At the r2SCAN+rVV10 level, BaLa2S4 (space group I-42d, no. 122) shows a convex hull distance ΔE_hull of 0.0 meV per atom, a cohesive energy per atom of 5.81 eV atom⁻¹ and a calculated density of 5.09 g/cc. As measured, BaLa2S4 (Th3P4 type, I-43d) has a density of 5.09 g/cm³ (X-ray density). According to r2SCAN+rVV10, Bi2InNa3 (space group P2_1/c, no. 14) has an average Bader volume of Na of 11.1 Å^3, an average Bader volume of In of 30.2 Å^3 and an average Bader volume of Bi of 57.2 Å^3. At the r2SCAN meta-GGA level, H5LaMg (space group Cmcm, no. 63) shows a magnitude of the Mg quadrupole coupling constant of 4.20 MHz and a highest nuclear quadrupole resonance frequency of magnesium of 1.12 MHz. At the r2SCAN+rVV10 shifted to the HSE06 gap level, CeCs2Se6Tb2 (space group C2/m, no. 12) (remark: 4f levels left out) shows a theoretical energy difference ΔE (absorption onset minus band gap) of 0.25 eV, a direct-transition absorption onset at α = 10 × 10⁴ cm⁻¹ of 2.57 eV, a direct contribution to the absorption coefficient at 589 nm of 0.00 per μm and a limiting efficiency of a 0.5-micrometre-thick solar cell based on the direct absorption spectrum of 15.3 %. According to GW (G0W0@r2SCAN), magnesium germanium diarsenide (MgGeAs2) (space group I-42d, no. 122) has a theoretical E_g^dir of 1.70 eV, a Z_VBM of 0.76, a QP weight at the CBM of 0.78, a bandgap calculated with spin–orbit coupling (SOC) of 1.65 eV and a theoretical minimum direct band gap with spin-orbit coupling of 1.65 eV. According to r2SCAN meta-GGA, BaInRh (space group P2_1/c, no. 14) has an In 5p PDOS per atom integrated over occupied states of 2.2 and an E_F-referenced center of mass of the occupied In 5p partial DOS of -1.91 eV. At the r2SCAN+rVV10 level, AgHgBr2Cl (space group P21/m) shows an in-plane conduction-band effective mass of 0.32 m_0, an electron DOS effective mass of 0.34 m_0, an effective density of states in the conduction band at room temperature of 4.9e+18 cm^-3, an energy separation to the next conduction band of 0.58 eV, a hole effective mass of 1.2 m_0 and an in-plane hole effective mass of 1.0 m_0. At the r2SCAN+rVV10 level, BBaSe3 (space group C2/m, no. 12) shows a reflectivity at 450 nm of 12 %, a reflectivity at 550 nm of 35 %, a reflectivity at 633 nm of 38 % and a reflectivity at 650 nm of 39 %. According to r2SCAN meta-GGA, BO5PRa (space group P3_221, no. 154) has a conduction-band effective mass parallel to the ab plane of 0.44 m_0 and a conduction-band effective mass along c of 0.45 m_0. At the r2SCAN+rVV10 level, RbTlCdCl6 (space group P312) shows a barycentre of the filled part of the Cd 4d band referenced to the valence band edge E_v of -6.16 eV, a Cl 3p PDOS per atom integrated over occupied states of 5.5 and a barycentre of the filled part of the Cl 3p band referenced to the valence band edge E_v of -1.02 eV. At the r2SCAN meta-GGA level, Ce3Tl5 (space group Cmcm, no. 63) shows an average Bader volume of Ce of 24.5 Å^3 and an average Bader volume of Tl of 32.1 Å^3. At the r2SCAN+rVV10 level, CuS5Sn2Ti (space group Cmc2_1, no. 36) shows a copper 3d density of states at the Fermi energy per eV per copper atom of 0.10, a titanium 3d density of states at the Fermi energy per eV per titanium atom of 0.10, a tin 5s density of states at the Fermi energy per eV per tin atom of 0.14, a tin 5p density of states at the Fermi energy per eV per tin atom of 0.079 and a sulfur 3p density of states at the Fermi energy per eV per sulfur atom of 0.13. According to r2SCAN+rVV10, FH4NO4SSn (space group P2_1/c, no. 14) has a Pugh ratio (K/G) of 2.13, a speed of longitudinal sound waves of 3.70 km/s, a transverse sound velocity of 1.99 km/s, a v_m of 2.22 km/s, a Debye temperature θ_D of 294 K and an amorphous limit of the lattice thermal conductivity of 0.85 W/m-K. According to r2SCAN meta-GGA, CaAsP2 (space group P-1) has a formation energy per atom of -0.72 eV atom⁻¹. At the r2SCAN+rVV10 level, C14H9ClN2 (space group P21) shows a C 2p PDOS per atom integrated over occupied states of 2.8, a barycentre of the filled part of the C 2p band referenced to the valence band edge E_v of -4.79 eV, a H 1s PDOS per atom integrated over occupied states of 0.7, a barycentre of the filled part of the H 1s band referenced to the valence band edge E_v of -5.69 eV, a N 2p PDOS per atom integrated over occupied states of 3.5 and a barycentre of the filled part of the N 2p band referenced to the valence band edge E_v of -3.65 eV. According to r2SCAN+rVV10, (H6IO6)(HSO4) (space group P-1) has a convex hull distance ΔE_hull of 37 meV per atom, a cohesive energy per atom of 3.52 eV atom⁻¹, a calculated density of 2.91 g/cc and a spin-orbit-corrected formation energy per atom of -0.913 eV atom⁻¹. At the r2SCAN meta-GGA level, La3PdRu2 (space group P4/mmm, no. 123) shows a bare intraband plasma frequency ħω_p of 3.90 eV, a lowest principal unscreened plasma frequency of 2.18 eV, a lowest bulk plasmon energy of 10.92 eV, a percentage of solar radiation absorbed by an opaque slab of 42 %, a luminous transmittance of a 10 nm thick film of 21 % and a hyperbolic bandwidth of 0.00 eV. At the r2SCAN meta-GGA level, BaIn6Pt4 (space group P-6m2, no. 187) shows an imaginary part of the interband dielectric function at 0.5 eV of 85, an imaginary part of the interband dielectric function at 0.75 eV of 71, an imaginary part of the interband dielectric function at 1 eV of 45, an imaginary part of the interband dielectric function at 1.25 eV of 30, an imaginary part of the interband dielectric function at 1.5 eV of 22 and an imaginary part of the interband dielectric function at 2 eV of 15. According to r2SCAN meta-GGA, calcium tantalum gallium silicate (Ca3Ga3TaSi2O14) (space group P321, no. 150) has a magnitude of the Ga quadrupole coupling constant of 20.7 MHz, a highest nuclear quadrupole resonance frequency of gallium of 10.4 MHz, a zz component of the Ta electric-field-gradient tensor in its principal axis system of -12.6 ×10²¹ V/m², an EFG asymmetry (Ta) of 0.00, a magnitude of the Ta quadrupole coupling constant of 966 MHz and a highest nuclear quadrupole resonance frequency of tantalum of 207 MHz. At the r2SCAN+U shifted to the HSE06 gap level, MoO6SiV2 (space group P1, no. 1) shows a theoretical energy difference ΔE (absorption onset minus band gap) of 0.18 eV, a direct-transition absorption onset at α = 10 × 10⁴ cm⁻¹ of 2.16 eV, a direct contribution to the absorption coefficient at 589 nm of 7.0 per μm and a limiting efficiency of a 0.5-micrometre-thick solar cell based on the direct absorption spectrum of 19.4 %. According to r2SCAN+rVV10, C36H30As2N2O4Pd (space group P-1, no. 2) has a m_h at 19° to [001] of 17 m_0 and a hole effective mass at 14° from [111] of 32 m_0. At the r2SCAN meta-GGA level, AgAl3La3Si2 (space group P-62m, no. 189) shows a La 5d PDOS per atom integrated over occupied states of 2.3, an E_F-referenced center of mass of the occupied La 5d partial DOS of -2.33 eV, a La 4f PDOS per atom integrated over occupied states of 0.2, an E_F-referenced center of mass of the occupied La 4f partial DOS of -1.70 eV, an Ag 4d PDOS per atom integrated over occupied states of 9.6 and an E_F-referenced center of mass of the occupied Ag 4d partial DOS of -5.75 eV. According to r2SCAN meta-GGA, GeMg4Rh2Si (space group P-6m2, no. 187) has an average interband contribution to Im(ε) in the 800–2500 nm range of 17. At the r2SCAN meta-GGA level, CuNi2 (space group I4/mmm, no. 139) shows a worst-axis ρ_0λ of 13.6 ×10⁻¹⁶ Ω m².